Within HSE06 ΔSCF on r2SCAN geometries, the Si–Ge complex (Si_Y–Ge_Y) in cubic yttrium(III) oxide (space group Ia-3) (charge +2, on the Y site with 6 O at 2.25 to 2.33 Å, atom: O with 1 Ge at 1.78 Å and 2 Y at 2.36 to 2.39 Å, 1.8 Å from the defect) (remark: such values missed their lab check) is found to have an O 1s binding energy shift with respect to the pristine bulk of 1.13 eV.
An O atom (neighbours Ga at 1.91 Å (which has 4 O), Zn at 2.03 Å (4 O), Ga at 2.13 Å (5 O), Ga at 2.21 Å (5 O); 3.1 Å from the defect) at an O vacancy (charge +2; the missing O was bonded to 2 Ga and 1 Zn; nearest metals Zn at 2.2 Å, Ga at 2.4 Å, Ga at 2.9 Å, Zn at 3.3 Å and Ga at 3.3 Å) in non-crystalline Ga-Zn oxide of metal composition Ga:Zn = 5:1 was studied in r2SCAN ΔSCF (remark: not checked against measurements; a learned potential made the glass; includes a lasting rearrangement of the glass; without the cell's charged background, about 0.2 eV higher per unit of positive charge), where its O 1s core-level binding energy shift relative to the O average in the defect-free film equals -0.09 eV.
Within PBEsol ΔSCF on r2SCAN+rVV10 geometries, an O atom (bonded to C; O-C 1.14 Å; one of 2 alike) of intact adsorbed Co2(CO)8 on clean Cu(111) (coverage 1.14 per nm²) (remark: not checked against measurements; at best metastable, as a reacted form is lower; a charge-transfer final state, so the main line may lie higher) is found to have a ΔEB(O 1s) + Φ(adsorbate-free surface), relative to the average over 6 O bonded to C in gaseous Co2(CO)8 of -1.79 eV.
Within r2SCAN ΔSCF, the Ti–N complex (Ti_Zr–N_O) in monoclinic zirconium oxide (space group P21/c) (charge +3, on the O site with 3 Zr at 2.05 to 2.16 Å, atom: O with 1 N at 1.46 Å, 1 Ti at 1.98 Å and 2 Zr at 2.43 to 2.75 Å, 1.5 Å from the defect) (remark: such values missed their lab check) is found to have an O 1s XPS chemical shift vs. the equivalent site in the defect-free crystal of 2.89 eV, an O 1s core-level binding energy shift relative to the average over O sites in the perfect crystal of 2.67 eV, an initial-state contribution to the O 1s core-level shift relative to the same site in the perfect crystal of 2.91 eV and a core-hole screening component of the oxygen 1s XPS chemical shift vs. the same crystallographic site in the defect-free crystal of -0.02 eV.
An O atom (bonded to C and Si) of intact adsorbed SiPh(OMe)3 on hydroxylated monoclinic HfO2(-111), with 2.3 terminal OH and 2.3 bridging OH per nm² (coverage 0.76 per nm²) was studied in PBEsol ΔSCF on r2SCAN+rVV10 geometries (remark: not checked against measurements), where its core-level O 1s binding-energy shift (relative to O bonded to C and Si in gaseous SiPh(OMe)3, 1.42 and 1.63 Å from its heavy neighbours) equals -1.24 eV.
Within r2SCAN ΔSCF, an O atom (neighbours Ga at 1.79 Å (which has 4 O), In at 2.09 Å (5 O), In at 2.14 Å (4 O); 2.48 Å from the defect) at interstitial H (charge -1; as H on metal; nearest metals In at 1.9 Å, In at 2.1 Å, Ga at 2.8 Å, In at 3.0 Å and Ga at 3.0 Å) in amorphous indium gallium zinc oxide with an atomic ratio of In:Ga:Zn = 1:4:1 (remark: not checked against measurements; a learned potential made the glass; usually not the lowest form at this charge; without the cell's charged background, about 0.2 eV higher per unit of positive charge) is found to have an O 1s core-level binding energy shift relative to the O average in the defect-free film of -0.68 eV.
An O atom (neighbours Ga at 1.89 Å (which has 4 O), Ga at 1.97 Å (4 O), In at 2.23 Å (6 O), In at 2.43 Å (5 O); 3.97 Å from the defect) at an O vacancy (charge +2; the missing O was bonded to 2 In and 2 Ga; nearest metals Ga at 2.0 Å, Ga at 2.1 Å, In at 2.6 Å, In at 2.7 Å and In at 3.6 Å) in amorphous In-Ga oxide (In:Ga = 3:1) was studied in LAK ΔSCF on r2SCAN geometries (remark: not checked against measurements; a learned potential made the glass; without the cell's charged background, about 0.2 eV higher per unit of positive charge), where its O 1s core-level binding energy shift relative to the O average in the defect-free film equals 1.08 eV.
An O atom (neighbours Zn at 1.97 Å (which has 4 O), Zn at 1.98 Å (4 O), Zn at 1.99 Å (5 O), In at 2.20 Å (5 O); 2.56 Å from the defect) at interstitial H (charge -1; as H on metal; nearest metals Zn at 1.8 Å, In at 1.9 Å, In at 2.3 Å, Zn at 2.8 Å and Zn at 3.2 Å) in non-crystalline In-Zn oxide of metal composition In:Zn = 1:2 was studied in LAK ΔSCF on r2SCAN geometries (remark: not checked against measurements; a learned potential made the glass; usually not the lowest form at this charge; includes a lasting rearrangement of the glass; without the cell's charged background, about 0.2 eV higher per unit of positive charge), where its O 1s core-level binding energy shift relative to the O average in the defect-free film equals 0.00 eV.
Within r2SCAN ΔSCF, Ca on La's site next to interstitial H in rhombohedral LaAlO3 (space group R-3c) (charge 0, atom: O with 1 H at 0.99 Å, 2 Al at 1.95 to 2.05 Å and 3 La at 2.55 to 2.94 Å, 1.0 Å from the defect) (remark: such values missed their lab check) is found to have an O 1s binding energy shift with respect to the pristine bulk of 2.24 eV, an initial-state contribution to the O 1s core-level shift relative to the perfect crystal of 1.69 eV and a final-state term of the O 1s CLS (referenced to the defect-free bulk) of 0.55 eV.
A surface O atom (bonded to 2 Al, and to Ru of the adsorbate; accepting an H bond from O; 0.1 Å below the adsorbate-free surface's top heavy atom) beside the adsorbed product of the step O-H* + RuCp2 → O-Ru(C5H5)* + CpH on hydroxylated α-Al2O3(0001) (15.3 bridging OH/nm²) (coverage 0.73 per nm²) was studied in r2SCAN ΔSCF on r2SCAN+rVV10 geometries (remark: its lab check passed, but had no case like this; the product may have lower forms), where its binding energy offset of the oxygen 1s photoemission peak from the substrate's own peak equals -1.13 eV, its ΔBE_initial(O 1s) vs. substrate peak equals -0.79 eV and its final-state relaxation term in BE(O 1s) − BE(substrate O 1s) equals -0.34 eV.
An O atom (neighbours Zn at 1.99 Å (which has 4 O), Zn at 2.07 Å (3 O), In at 2.11 Å (5 O), In at 2.22 Å (6 O); 3.22 Å from the defect) at an O vacancy (charge 0; the missing O was bonded to 4 Zn; nearest metals Zn at 1.6 Å, Zn at 1.7 Å, Zn at 1.8 Å, Zn at 1.8 Å and Ga at 3.5 Å) in amorphous In-Ga-Zn oxide (In:Ga:Zn = 1:1:4) was studied in HSE06 ΔSCF on r2SCAN geometries (remark: not checked against measurements; a learned potential made the glass), where its O 1s core-level binding energy shift relative to the O average in the defect-free film equals 0.06 eV.
Within HSE06 ΔSCF, an O atom (bonded to 1 Si at 1.59 Å and 1 Sb at 1.94 Å with an angle of 142°; bonded to the added Sb; 4.8 Å into the amorphous SiO2 from the interface at the Si face (0001) of 4H-SiC) at a Si dangling bond (backed by three O) with Sb in place of the Si (charge 0; 4.8 Å into the amorphous SiO2 from the interface at the Si face (0001) of 4H-SiC) in a stack of SiO2 on the polar faces of 4H-SiC (remark: atoms' shifts narrowly missed their lab check; one small model of the interface) is found to have a core-level shift (CLS) of O 1s from its mean binding energy inside the pristine (defect-free) amorphous SiO2 of -1.22 eV.